CuKF2 (R-3m, No. 166) | evGW0@r2SCAN | computed Eg 5.45 eV
LiBaAs (P63/mmc) | evGW0@r2SCAN | computed Eg 1.63 eV
CaBeSe2 (Cm) | r²SCAN | Hill-averaged shear modulus GH 16.00 GPa | VRH Young's modulus 43.25 GPa | Poisson's ratio νH in the Hill approximation 0.351 | longitudinal sound speed in the polycrystalline material 4.346 km/s | shear sound speed (polycrystalline) 2.080 km/s
Sn2CaSrO6 (Amm2, No. 38) | PBEsol+D3(BJ) (remark: doubtful) | hole effective mass (harmonic mean over directions) 1.125 m_e
ScBaO3 (Pm-3m, No. 221) | LDA+SOC | electronic DOS in a window of about ±0.2 eV centered on the Fermi energy 1.067 states/eV per atom
IrMn2B2 (Cmmm, No. 65) | vdW-DF-cx (remark: doubtful: it includes the strain energy of another functional's geometry) | heat of formation -0.35 eV atom⁻¹
Be3Cd2STe4 (R3m, No. 160) | PBEsol | θD from elastic constants 253.3 K
GaAlPt5 (P4/mmm, No. 123) | HSE06 | B0 207 GPa